Computed values

added oxygen atom in amorphous Ta₅₀C₂₅N₂₅, one cell, ground-state site, nearby Ta at 1.98, 1.99 and 2.17 Å; r2SCAN (remark: a learned potential made the glass); O net atomic charge (Bader partitioning) -1.24 e; approximate partial molar volume of oxygen (per atom) -0.6 Å³; maximum host-atom displacement d_max (found for tantalum) 0.83 Å
amorphous TiO2 with 4.1 OH per nm², reaction C4H10O3P* + H2 → BuPO3H2 + H* at a full inhibitor layer of butylphosphonic acid (bound by BuPO3H2 + OH* → PC4H10O3* + H2O; 3.4 per nm²), 1.46 nm² cell; rev-vdW-DF2//r2SCAN+rVV10 (remark: r2SCAN+rVV10 missed its lab check on layers' densities and losses; one patch of a glass that a learned potential made); reaction energy from the separated reactants to the adsorbed products 1.80 eV; overall reaction energy, separated reactants to separated products 3.17 eV; desorption energy of the gaseous by-product 1.37 eV
Ti-terminated rock-salt TiN(111) / bcc W(110) junction, bottom layer first, 9 lower to 10 upper surface cells, strain at most 0.9%, close-packed rows parallel; PBEsol + Landauer transport (remark: the same calculation in r2SCAN missed its lab check on sharp joins of pure metals; an idealized interface); specific resistance 1.69 fΩ m²; average reflected fraction of electrons incident from the lower TiN crystal 71.2 %; R̄ (incident from top W) 57.4 %; Landauer–Büttiker conductance per unit area 0.3815 ×10¹⁵ S/m²
a-InGaZnO₄ with a surface OH coverage of 6.9 per nm², HfCl4 adsorbed on a full inhibitor layer of (dimethylamino)trimethylsilane (bound by SiMe3(NMe2) + H* → SiC3H9* + C2H7N; 3.4 per nm²), in-plane cell area 1.16 nm², pressure of the gas 10 Pa; transition-state theory on r2SCAN+rVV10 (remark: not checked against measurements; one patch of a glass that a learned potential made; the slab has a lower form; with estimated vibrations); log10(θ) at adsorption-desorption equilibrium for the intact molecule, 250 °C, reactions ignored -9.8
amorphous Si₃N₄ surface with 4.3 NH₂ nm⁻² and 4.3 NH nm⁻², reaction [C2H3O2]* + Mo(MeCp)(CO)2(NO) → [C2H3O2]Mo(MeCp)(CO)(NO)* + CO (Mo(MeCp)(CO)2(NO) = dicarbonyl(methylcyclopentadienyl)(nitrosyl)molybdenum) at a full inhibitor layer of acetic acid (bound by AcOH + NH2* → C2H3O2* + NH3; 4.3 per nm²), less one molecule per cell,, supercell area of 1.16 nm²; rev-vdW-DF2//r2SCAN+rVV10 (remark: not checked against measurements; its edge-sharing tetrahedra may be unusually reactive; one patch of a glass that a learned potential made; the slab has a lower form); TS energy relative to separated reactants 0.93 eV; activation energy from the adsorbed state 1.65 eV; reaction energy from the separated reactants to the adsorbed products 0.60 eV; overall reaction energy, separated reactants to separated products 0.87 eV
180° domain wall of (100) orientation in ZrO₂ in its polar orthorhombic Pca2_1 structure, unflipped tetragonal pattern, in-register polar layers, under -1.5% (a) and 0% (b) strain orthogonal to the polar axis; LDA on r2SCAN+rVV10 geometries (remark: not checked against measurements); DW energy 192.4 mJ/m²; barrier for the whole wall to move one step, with oxygen staying in its cation tetrahedron 55.9 mJ/m²
single Cl_Sc defect 4.8 Å beneath the Sc-terminated ScSi(010) surface, axes c < a < b, Cl relaxes off the site; BEEF-vdW on rescaled rev-vdW-DF2 geometries (remark: the same calculation in rev-vdW-DF2 missed its lab check on pure metals; metastable, as a structure with a displaced host atom lies over 1 eV lower); formation energy of substitutional Cl on the Sc site relative to HCl(g) − 1/2 H₂(g) and Sc(s) 3.79 eV
Mn-doped monoclinic HfO₂ (P21/c) with Mn on 3.12% of cation sites and charge-compensating vacancies on 1.56% of O sites, zero stress, one Hf₃₁MnO₆₃ special quasirandom structure (SQS); r2SCAN (remark: not checked against measurements); pseudocubic short-axis length 5.119 Å; length of the middle pseudocubic axis 5.177 Å; largest pseudocubic lattice parameter 5.296 Å
4H-carborundum (space group P6₃mc), silicon-site aluminum next to the hydrogen interstitial, 4H polytype, charge -1, spin 1/2, on the quasi-cubic site of Si, about Cs symmetry, nucleus: Si with 4 C at 1.89 to 1.91 Å and 1 H at 2.02 Å, 2.02 Å from the atom with the most spin; HSE06 (remark: this charge is never the stable one); site spin magnetisation (Voronoi-cell integration) 0.015 electrons; l = 0 projected spin population in the atom's PAW sphere 0.003 electrons; net p-electron spin within the atom's projector augmented-wave sphere -0.004 electrons; d-projected spin magnetization within the atom's PAW sphere 0.011 electrons
Ge (germanium) (space group P6₃/mmc), glide on (112̄2) with slip vector 1/3[1̄1̄23], glide plane in the 1.28 Å interlayer gap; PBEsol on r2SCAN geometries (remark: not checked against measurements); γ_usf with in-plane atomic positions held fixed and relaxation along the plane normal 1743 mJ/m²
gas-phase dissociative electron attachment e⁻ + HNsBu2 → CH3CH2CH(CH3)NH⁻ + CH3CHCH2CH3, parent molecule: di-sec-butylamine; B2GP-PLYP-D3(BJ)//ωB97X-D3(BJ) (remark: not checked against measurements); thermochemical reaction threshold ΔE(0 K) 2.60 eV
reaction Al(CH3CH(CH2)CH3)2(hfac)* → Al(CH3CH(CH2)CH3)(hfac)* + CH3CH(CH2)CH3* on Al-terminated θ-CuAl2(001), hfac: hexafluoroacetylacetonate; harmonic transition-state theory on RPBE//rev-vdW-DF2 (remark: further bonds break past the saddle); log10 kf(200 °C) in s⁻¹ 8.8; log10 kf(300 °C) in s⁻¹ 9.6; log10 kf(400 °C) in s⁻¹ 10.1; log10 kb (s⁻¹ per site, unit coverages) at 300 °C 3.0; log10 of the reaction probability per incident gas molecule at 300 °C -7.3
Ge (Fd-3m) with Al on 0.463% of the Ge sites (2.0×10²⁰ cm⁻³), periodic array of neutral dopants, at the undoped r2SCAN lattice, no spin-orbit coupling, conduction band edge taken at L; LAK on r2SCAN geometries (remark: the same calculation in HSE06 missed its lab check); calculated ΔEg on doping (host-like band edges) -0.007 eV
reaction TiCl₄(NH₃)⁺(g) → TiCl₄(g) + NH₃⁺(g); ωB97M-V//ωB97X-D3(BJ) (remark: not checked against measurements); dissociation energy (T = 0 K) 0.91 eV
the aqueous cleavage of the Ge-Ge bond of GeH(GeH3)F-GeH3 (a cluster model of germanium) by OH⁻, 3 further explicit waters, etchant at 1 mol/L, associative path; ωB97M-V/C-PCM//B3LYP-D4 (remark: this method missed its lab check; no saddle was found, so a constrained structure stands in for it); ΔG_TS1 relative to the sum of the isolated reactants (Ge–O bond making, T = 25 °C) 35.4 kJ mol⁻¹; ΔG(TS2, Ge–Ge cleavage) vs. separated reactants at 25 °C 53.0 kJ mol⁻¹
ZrO₂ (polar orthorhombic, Pca2_1) co-doped with Ga on 6.25% and Sc on 6.25% of cation sites, with charge-compensating vacancies on 3.12% of the O sublattice, stress-free, one Zr₂₈Ga₂Sc₂O₆₂ SQS, monodomain, 1 = long axis, 3 = polarization direction with fluorite as the nonpolar reference; LDA (remark: not checked against measurements; the polar phase is strongly distorted); elastic modulus C11 321 GPa; elastic modulus C22 327 GPa; elastic modulus C33 344 GPa; elastic modulus C23 99 GPa; elastic modulus C13 105 GPa; elastic modulus C12 129 GPa
gaseous Y(EtCp), name: (ethylcyclopentadienyl)yttrium; B2GP-PLYP-D3(BJ)//ωB97X-D3(BJ) (remark: a ground state's spin is unsure); ΔE_elec(triplet − singlet) 0.51 eV
m-hafnium(IV) oxide, Mgᵢ diffusion, path: the lowest for long-range travel within one plane, charge +2; PBEsol (remark: not checked against measurements); migration barrier Em 2.61 eV
Al(C2H5)2(dmap) adsorbed on Al/Ni-terminated NiAl(110), dmap: 1-dimethylamino-2-propoxide; detailed balance with unit sticking on rev-vdW-DF2 (remark: this method missed its lab check on binding energies); log10 of the rate constant for desorption in s⁻¹ at 200 °C 1.5; log10 of the rate constant for desorption in s⁻¹ at 300 °C 4.6; log10 of the rate constant for desorption in s⁻¹ at 400 °C 6.7
first intermediate in the aqueous cleavage of the Si-H bond of Si(SiH3)F2-H (a cluster model of silicon) by HF2⁻, 3 further explicit waters, etchant at 1 mol/L, associative path; at this point: adduct; ωB97M-V/SMD//B3LYP-D4; WBI of the Si–H bond to the leaving group 0.87; net atomic charge of the silicon centre from intrinsic atomic orbitals 1.34 e; intrinsic atomic orbital (IAO) charge of the departing hydrogen -0.21 e
otherwise H-covered diamond(001)-2×1, reaction CH3* → CH2* + H* (decomposition of an adsorbed fragment; the group's H moves to a surface C atom that is bonded to its site) at the two atoms of one dimer (C-CH3 and bare C), surface supercell of 1.01 nm²; r2SCAN+rVV10; d(H–C) at the TS (bond formed) 1.44 Å; TS bond length of the C–H bond that is cleaved 1.41 Å; lower limit of the transition-state imaginary frequency 2089 cm^-1
gas-phase ligand-exchange TS for Pt(CH₃)₂(CO)₂ + AlCl₃ → Pt(CH₃)Cl(CO)₂ + Al(CH₃)Cl₂, singlet reaction channel; ωB97X-D3(BJ); unsigned imaginary frequency νi 123 cm^-1; Σq_Hirshfeld (atoms of reactant 1) 0.34 e
formation of MoO(NH)Cl* and H* from MoO(NH₂)Cl* on the Mo/N-terminated β-Mo₂N(001) slab; RPBE//rev-vdW-DF2 (remark: this method puts whole depositions too far uphill); reaction energy for separately adsorbed reactants and products 0.20 eV
isolated neutral Rb–Xe atom pair, state: lowest found, energy reference: free atoms; scalar-relativistic MP2 (remark: not checked against measurements); interatomic potential at 0.4 Å 5449.2 eV; interatomic potential at 0.45 Å 3882.9 eV; interatomic potential at 0.5 Å 2873.4 eV; interatomic potential at 0.6 Å 1682.4 eV; interatomic potential at 0.7 Å 1012.1 eV; interatomic potential at 0.8 Å 619.8 eV
amorphous In-Ga-Zn oxide (In:Ga:Zn = 3:1:2), O atom (bonded to 1 In, 1 Ga and 1 Zn; 3.79 Å from the defect) at interstitial H (charge -1; as a hydroxyl; nearest metals Zn at 2.3 Å, Zn at 2.5 Å, In at 2.8 Å, In at 2.8 Å and Zn at 2.9 Å); LAK on r2SCAN geometries (remark: such values missed their lab check; a learned potential made the glass; it may ionize in a larger cell; metals trap two of the electrons, and in HSE06 such forms are almost never as stable as charge +1); ¹⁷O C_Q -4.73 MHz
coherent epitaxial Co layer on the clean WC(0001) surface with W as the outermost substrate layer; RPBE (remark: the same calculation in r2SCAN+rVV10 missed its lab check on wetting); incremental formation energy per atom of layer 1 vs. unstrained bulk metal (negative values indicate wetting) -0.01 eV; energy change per atom on transferring metal from its unstrained bulk to monolayer 2 0.30 eV; energy change per atom on transferring metal from its unstrained bulk to monolayer 3 0.35 eV; surface energy change Δγ at 1 ML, with the film metal referenced to its bulk -0.02 J/m2; first-layer binding energy per atom with respect to isolated gas-phase atoms (positive if bound) 4.36 eV
face-centered cubic elemental lead, structure optimized with r2SCAN; LAK; ρ₀λ product (constant mean free path approximation) 8.28 ×10⁻¹⁶ Ω m²
TiO₂:Al,H (rutile, 1 Al_Ti + 1 H_i in 8 f.u.), most stable configuration considered, (001) epilayer with 0% biaxial strain, P1 symmetry, undistorted rutile axes ordered so that a ≤ b, one domain, fixed cell, 0 K; r2SCAN+rVV10 with PBEsol's Born charges and ε∞ (remark: this method missed its lab check; undoped rutile TiO2 comes out much too soft); isotropic average of the static dielectric tensor 97.1; out-of-plane static dielectric constant 125; εs along a 77.1; total (electronic + ionic) dielectric constant along b 88.7; static εr along c 125
hydroxylated α-cristobalite SiO₂(101) with 4.9 single silanols per nm², reaction O-Hf(C5H5)(NMe2)2* + H2O → O-Hf(NMe2)2(OH)* + CpH (co-reactant's ligand exchange; following O-H* + HfCp(NMe2)3 → O-Hf(C5H5)(NMe2)2* + HNMe2; the grafted Hf is bonded to one O of the surface), surface supercell of 1.63 nm²; transition-state theory on r2SCAN+rVV10 (remark: this method missed its lab check on barriers; a higher saddle may lie on the way); log10(k/s⁻¹) from the adsorbed state at 300 °C 5.3; log10(k/s⁻¹) from the adsorbed state at 400 °C 6.5
gas-phase reaction [ZnH(OiPr)]2 → 2 ZnH(OiPr); ωB97M(2)//PBE0-D3(BJ) (remark: not checked against measurements); heat of dissociation at 298 K 169.8 kJ mol⁻¹
CsCl-type RhSc, structure optimized with r2SCAN; LAK; ballistic conductance per unit area across the (001) plane 0.386 ×10¹⁵ S/m²; ballistic conductance per unit area across the (110) plane 0.390 ×10¹⁵ S/m²; ballistic conductance per unit area across the (111) plane 0.390 ×10¹⁵ S/m²
[Zn(HO₂)₂(H₂O)₃](aq), trigonal bipyramidal, singlet, ligand bound by 2 O, protonated at O ×2; ligand, in any protonation state: peroxide; ωB97M-V/SMD//B3LYP-D4 with no outer waters; Wiberg bond order between zinc and the coordinating oxygen of the ligand 0.21; Zn–Ow Wiberg bond index (min) 0.09; largest Zn–O(water) Wiberg bond index 0.10